First-principles data

beta′-AuZn, 15 GPa
functional: PBEsol
electronic DOS in a window of about ±0.2 eV centered on the Fermi energy: 0.221 states/eV per atom
⟨vF⟩: 15.42 10⁵ m/s
melting temperature Tm: 1308 K
measured: AuZn (Pm-3m) at ambient pressure: melting point 760 °C, or 1033 K

Fe2Pt3Pd3 (P4mm)
functional: PBE
electronic DOS in a window of about ±0.2 eV centered on the Fermi energy: 0.969 states/eV per atom
spin polarization near the Fermi level: -40.09 %
maximum spin magnetic moment on a single atom: 3.301 μB